Computed values

Task: estimate the DFT-PBEsol result for GaAl₂Zn₆V₃ (space group C2/m).
Answer: calculated band gap 0.0 eV

Q: What does DFT (r2SCAN) give for SnGe3Si6 (space group R3m)?
A: The volume per atom is 22 Å³ per atom.

Q: What does DFT (r2SCAN) give for TiRuAl6 (space group P4/mmm)?
A: The volume per atom is 15 Å³ per atom.

Q: What does hybrid DFT (HSE06) give for Pb3CdTe4 (space group Pmmm) (remark: doubtful: the gap is so narrow that the bands may be crossed or inverted)?
A: The calculated minimum direct energy gap is 1.064 eV.

Task: estimate the Stillinger-Weber (force field) result for ordered HgSe₀.₂Te₀.₈ (space group R3m).
Answer: volume per atom 33 Å³ per atom

Task: estimate the DFT-PBEsol result for TiCrC2 (space group R3m) (on the lattice of TiMoC2).
Answer: average DOS within approximately ±0.2 eV of the Fermi level 0.113 states/eV per atom

Q: What does DFT (r2SCAN) give for AgCuLa₄Mg₆ (space group Fmm2)?
A: The average DOS within approximately ±0.4 eV of the Fermi level is 0.784 states/eV per atom.

Task: estimate the DFT (r2SCAN) result for CdMg₅O₆ (space group P-3m1).
Answer: volume per atom 10 Å³ per atom

Task: estimate the DFT-PBEsol result for Al₂In₄AsSb₅ (space group P3m1) (biaxially strained by -2% in the (0001) plane) (remark: without LO-TO splitting).
Answer: highest-frequency Γ mode without LO–TO splitting 318 1/cm

Task: estimate the DFT-PBEsol result for ordered CaSe₀.₅Te₀.₅ (space group R-3m).
Answer: mean electronic dielectric constant ε∞ 6.449 and long-wavelength refractive index n∞ averaged over polarisation directions 2.539

Q: What does HISS give for AlIr₂ZrY (space group F222)?
A: The calculated band gap is 0.0 eV.

Q: What does PET-MAD-S 1.6 (machine-learned potential) give for Nb₂HfN (space group P4/nmm)?
A: The G_VRH is 57.18 GPa, the E_Hill is 153.4 GPa, the C11 is 270.6 GPa, the C12 is 110.6 GPa, the C13 is 119.2 GPa and the C33 is 220.4 GPa.